Simulation summary

- InAlP2 (P-4m2), interstitial Mg: DD-RSH-CAM distance from the Mg atom to its nearest neighbour, P (charge +2) 2.44 Å